{"formula": "Nb₃TiB₂Sn₂", "sg": "P3m1, no. 156", "case": "in the Nb₃TiC₂Sn₂ lattice", "xc": "HISS", "calculated bandgap [eV]": 0.0}
{"formula": "TiMoGe", "sg": "Pnma", "xc": "PET-OMAD-S (machine-learned potential)", "volume per atom [Å³ per atom]": 15}
{"formula": "Zn₂WHf₅", "sg": "I4/mmm, no. 139", "xc": "r²SCAN+SOC", "ΔE_f [eV atom⁻¹]": 0.0}
{"formula": "LiNbIrAl", "sg": "P-42m", "case": "+1.6% biaxial strain in the (100) plane", "xc": "GGA-PBEsol", "density of states within about 0.4 eV of the Fermi energy [states/eV per atom]": 0.272, "E_strain [meV per atom]": 5.354, "average in-plane normal stress (+ tensile, − compressive) [GPa]": 3.623}
{"formula": "ZrSi", "sg": "Cmmm", "case": "on the lattice of TiSi", "xc": "r²SCAN+rVV10", "density of states within about 0.2 eV of the Fermi energy [states/eV per atom]": 0.308, "mean Fermi speed [10⁵ m/s]": 8.205}
{"formula": "Li₃N", "sg": "Pm-3m, no. 221", "xc": "WC", "shear modulus (VRH average) [GPa]": 24.27, "modulus of elasticity (Hill average) [GPa]": 60.76, "single-crystal elastic constant C11 [GPa]": 108.7, "single-crystal elastic constant C12 [GPa]": 6.76, "single-crystal elastic constant C44 [GPa]": 14.02}
{"formula": "CuY₃Se₆", "sg": "P-1, no. 2", "case": "+3% uniaxial deformation along [001], cell otherwise fixed", "xc": "PET-MAD-S 1.6 (machine-learned potential)", "E_strain [meV per atom]": 6.183, "σ (uniaxial, tension positive) [GPa]": 2.554}
{"formula": "VCdF₆", "sg": "Fm-3m, no. 225", "case": "treated as non-magnetic", "xc": "WC", "energy relative to the ferromagnetically initialized configuration [meV per V atom]": 257.5}
{"formula": "Al₅Cu₃NiIr", "sg": "P4mm, no. 99", "xc": "MACE-MPA-0 (machine-learned potential)", "shear modulus (VRH average) [GPa]": 53.23, "modulus of elasticity (Hill average) [GPa]": 143.3, "single-crystal elastic constant C11 [GPa]": 186.2, "single-crystal elastic constant C12 [GPa]": 138.5, "single-crystal elastic constant C13 [GPa]": 138.4, "single-crystal elastic constant C33 [GPa]": 190.5}
{"formula": "PtNiMg₄S₈", "sg": "C2/m, no. 12", "case": "ε_[100] = +1.6%, uniaxial", "xc": "PBEsol+DMFT", "max. long-lived d moment (PM state) [Bohr magnetons]": 0.166, "highest instantaneous on-site magnetic moment of the d electrons [Bohr magnetons]": 1.136, "quasiparticle mass enhancement factor m*/m_b": 1.111}
{"formula": "Zn₂MgO₃", "sg": "P3m1, no. 156", "xc": "GGA-PBEsol", "volume per atom [Å³ per atom]": 12}
{"formula": "ZnCd₅S₅Te", "sg": "P3m1, no. 156", "xc": "GGA-PBEsol", "ΔE_f [eV atom⁻¹]": -0.6}
{"formula": "ZrTeClI", "sg": "R3m", "xc": "HLE17", "remark": "doubtful", "conduction-band effective mass [mₑ]": 2.93}
{"formula": "GaAlCoSc", "sg": "Cmc2₁, no. 36", "xc": "HSE", "calculated bandgap [eV]": 0.0}
{"formula": "SnIr₇", "sg": "Fm-3m, no. 225", "case": "ε_[110] = +2.4%, uniaxial", "xc": "HSE12", "calculated bandgap [eV]": 0.0}
{"formula": "Co2Pt2Ni3", "sg": "Cm", "xc": "DFT-LDA", "net magnetization [μB per atom]": 0.9}